{"compound": "TlCu2ZrF8", "space_group": "C2/m, No. 12", "method": "r²SCAN+U", "number of electrons in occupied 4d states per Zr atom": 1.5, "zirconium 4d band centre (filled states only, Fermi level at zero) [eV]": -7.10, "number of electrons in occupied 2p states per F atom": 5.6, "fluorine 2p band centre (filled states only, Fermi level at zero) [eV]": -5.86}
{"compound": "Mn2SnS6", "space_group": "C2/m, No. 12", "method": "r²SCAN+rVV10", "C44 [GPa]": 47.1, "C55 [GPa]": 31.0, "C66 [GPa]": 17.8, "C15 [GPa]": 13.0, "C25 [GPa]": 4.4, "C35 [GPa]": 38.0}
{"compound": "Ce2H2TeSe", "space_group": "P-3m1, No. 164", "method": "DFT-r2SCAN", "ΔEf [eV atom⁻¹]": -1.5}
{"compound": "VWB2", "space_group": "Pmc2_1, No. 26", "method": "DFT-r2SCAN", "volume per atom [Å3/atom]": 10}
{"compound": "Mn2AsPO7", "space_group": "Cm, No. 8", "method": "r²SCAN+U", "volume per atom [Å3/atom]": 12}
{"compound": "Sc3RhIn2AlGe2", "space_group": "Amm2", "method": "DFT-r2SCAN", "shear modulus G [GPa]": 63.8, "Young's modulus (Y) [GPa]": 158, "Poisson's ratio σ": 0.24, "mass per unit volume [g/cc]": 6.23, "bulk modulus [GPa]": 102, "universal anisotropic index": 0.16}
{"compound": "CdVF6", "space_group": "P-1, No. 2", "method": "r²SCAN+U", "shear modulus G [GPa]": 15.9, "Young's modulus (Y) [GPa]": 37.6, "Poisson's ratio σ": 0.18, "mass per unit volume [g/cc]": 4.19, "bulk modulus [GPa]": 16.8, "universal anisotropic index": 4.6}
{"compound": "Ca2YAgS4", "space_group": "P2/m, No. 10", "method": "DFT-r2SCAN", "energy separation ΔE to the next valence band [eV]": 0.18}
{"compound": "BaGa2Te4", "space_group": "I422", "method": "r²SCAN+rVV10", "modulus of the gallium nuclear quadrupole coupling e²Qq/h [MHz]": 3.55, "highest Ga NQR frequency [MHz]": 1.79, "Vzz(Te) [×10²¹ V/m²]": -36.6, "EFG asymmetry parameter η at the Te site": 0.37}
{"compound": "CeHf7O16", "space_group": "P1", "method": "DFT-r2SCAN", "DOS effective mass md* of the conduction band [m0]": 38, "effective density of states for electrons at T = 300 K [cm⁻³]": 5.9e+21, "energy offset of the second conduction band from the first [eV]": 0.08, "hole effective mass [m0]": 2.7, "density-of-states mass md* for holes [m0]": 2.9, "effective valence band density of states (300 K) [cm⁻³]": 1.2e+20}
{"compound": "Na2LiBe2F7", "space_group": "P-421m", "method": "DFT-r2SCAN", "energy separation ΔE to the next valence band [eV]": 0.00}
{"compound": "LiIrCdH6", "space_group": "F-43m, No. 216", "method": "DFT-r2SCAN", "average atomic basin volume of lithium from Bader analysis [Å³]": 3.8, "average atomic basin volume of iridium from Bader analysis [Å³]": 18.9, "average atomic basin volume of cadmium from Bader analysis [Å³]": 15.6, "average atomic basin volume of hydrogen from Bader analysis [Å³]": 6.7}
{"compound": "YPd2Si", "space_group": "Pnma, No. 62", "method": "DFT-r2SCAN", "K0 [GPa]": 136}
{"compound": "Sr3SbCl3", "space_group": "Pm-3m, No. 221", "method": "DFT-HSE06", "calculated electronic band gap [eV]": 2.4}
{"compound": "ZnGaAlTe4", "space_group": "I-4, No. 82", "method": "DFT-HSE06", "calculated smallest valence-to-conduction band separation at the same k-point [eV]": 2.50, "bandgap calculated with spin–orbit coupling (SOC) [eV]": 1.65, "calculated minimum direct band gap with spin-orbit coupling [eV]": 2.19}
{"compound": "MnTeS", "space_group": "P2/m, No. 10", "method": "r²SCAN+rVV10", "magnetization M [μB per atom]": 1.1}
{"compound": "AgV6O15", "space_group": "Cm, No. 8", "method": "r²SCAN+U", "C46 [GPa]": -5.8}
{"compound": "PtBr2", "space_group": "P21/c", "method": "r²SCAN+rVV10", "calculated electronic band gap [eV]": 1.6}
{"compound": "HfGeTe", "space_group": "P4/nmm", "method": "DFT-r2SCAN", "D(EF) [per eV per atom]": 0.20}
{"compound": "Sc4Ru3Ag", "space_group": "P4/mmm, No. 123", "method": "DFT-r2SCAN", "ρλ along the worst axis [×10⁻¹⁶ Ω m²]": 14.7}
{"compound": "Cu2Si", "space_group": "P-62m, No. 189", "method": "DFT-r2SCAN", "wavelength of the reflectance dip [nm]": 610, "reflectivity at the bottom of the spectral dip [%]": 59}
{"compound": "α-manganese arsenide", "space_group": "P6_3/mmc, No. 194", "method": "r²SCAN + SOC", "MAE/V [MJ/m³]": -0.46, "magnetic anisotropy energy (MAE) [meV per magnetic atom]": -0.099, "spin contribution to the magnetization [T]": 1.23, "expt.": "magnetic anisotropy constant = -0.575 MJ/m³ (single crystal, uniaxial K1, hard axis parallel to c, torque and magnetization measurements), saturation magnetisation = 1.09 T (extrapolated to 0 K)"}
{"compound": "Ag2SiS3", "space_group": "P2_1/c, No. 14", "method": "r²SCAN shifted to the HSE06 gap", "refractive index at 589 nm at 4° to the c axis": 2.48, "refractive index for 589 nm light polarised parallel to the b-axis": 2.53, "n(589 nm) nearly ⊥ bc": 2.54}
{"compound": "C3H11NO7P2Zn", "space_group": "P-1, No. 2", "method": "r²SCAN+rVV10", "me* [m0]": 0.71}